With vdW-DF3-opt1, we obtain for Cu-site Li in orthorhombic dicalcium cuprate (Ca<sub>2</sub>CuO<sub>3</sub>) (Immm, #71) (substitution level 1/5) (remark: doubtful: it includes the strain energy of another functional's geometry) a substitutional energy of -1.8 eV.
With HISS, we obtain for the (110) surface of Ag9Cu (P4/m) (18.0 Å film) (remark: doubtful) a density of states N(E) averaged over approximately E<sub>F</sub> ± 0.2 eV of 0.232 states/eV per atom.
With DFT-r2SCAN, we obtain for Cu-site Mn in monoclinic Co<sub>9</sub>AgCu<sub>2</sub> (C2/m, #12) (substitution level 1/8) a density of states N(E) averaged over approximately E<sub>F</sub> ± 0.4 eV of 0.770 states/eV per atom, a spin polarisation of the electronic states near the Fermi level of -65.74 %, a total magnetization of the cell of 71.96 Bohr magnetons and a maximum atom-resolved spin moment of 3.466 Bohr magnetons.
With DFT-r2SCAN, we obtain for Ti3SnC (Pm-3m) a bulk modulus of 159 GPa.